Simulation summary

transition-state theory on r2SCAN+rVV10 run on clean copper (111) surface, tricarbonyl(trimethylenemethane)ruthenium adsorbed on a full inhibitor layer of ethanol (bound by EtOH → C2H5O* + ½ H2; 4.7 per nm²), less one molecule per cell,, supercell area of 1.48 nm² (remark: not checked against measurements; the inhibitors move aside, over an unknown barrier; with estimated vibrations) finished: Arrhenius activation energy for molecular desorption (250 °C) = 0.49 eV, log10(ν_des / s⁻¹) for desorption of the intact molecule at 250 °C = 17.6, common logarithm of k_des in s⁻¹ for the molecularly adsorbed species leaving intact at 150 °C = 11.7, common logarithm of k_des in s⁻¹ for the molecularly adsorbed species leaving intact at 250 °C = 12.8
transition-state theory on HSE06-D3(BJ)//r2SCAN+rVV10 run on non-crystalline SiO2 with 4.1 surface OH groups per square nanometer, tetrakis(dimethylamido)titanium adsorbed on a full inhibitor layer of bis(dimethylamino)dimethylsilane (bound by SiMe2(NMe2)2 + H* → SiC4H12N* + C2H7N; 2.1 per nm²), less one molecule per cell,, supercell area of 1.45 nm² (remark: not checked against measurements; one patch of a glass that a learned potential made; the reference layer relaxed to a lower form; the slab has a lower form; with estimated vibrations) finished: Arrhenius activation energy for molecular desorption (250 °C) = 0.70 eV, common logarithm of k_des in s⁻¹ for the molecularly adsorbed species leaving intact at 150 °C = 10.5, common logarithm of k_des in s⁻¹ for the molecularly adsorbed species leaving intact at 250 °C = 12.1
transition-state theory on optB88-vdW//r2SCAN+rVV10 run on β-Si3N4(0001) with 6.0 OH and 6.0 NH per nm², pyridine adsorbed, 1.50 nm² cell (remark: not checked against measurements; the slab has a lower form) finished: Arrhenius activation energy for molecular desorption (250 °C) = 0.79 eV, common logarithm of k_des in s⁻¹ for the molecularly adsorbed species leaving intact at 150 °C = 6.9, common logarithm of k_des in s⁻¹ for the molecularly adsorbed species leaving intact at 250 °C = 8.8, common logarithm of k_des in s⁻¹ for the molecularly adsorbed species leaving intact at 350 °C = 10.0, common logarithm of k_des in s⁻¹ for the molecularly adsorbed species leaving intact at 450 °C = 10.8
transition-state theory on rev-vdW-DF2//r2SCAN+rVV10 run on clean ruthenium (0001) surface, MoCl5 adsorbed on a full inhibitor layer of aniline (bound by aniline → C6H6N* + ½ H2; 1.9 per nm²), supercell area of 1.57 nm² (remark: not checked against measurements; its electronic state is in doubt; the inhibitors move aside, over an unknown barrier; with estimated vibrations) finished: Arrhenius activation energy for molecular desorption (400 °C) = 3.78 eV, common logarithm of k_des in s⁻¹ for the molecularly adsorbed species leaving intact at 250 °C = -17.8, common logarithm of k_des in s⁻¹ for the molecularly adsorbed species leaving intact at 400 °C = -9.7, common logarithm of k_des in s⁻¹ for the molecularly adsorbed species leaving intact at 550 °C = -4.5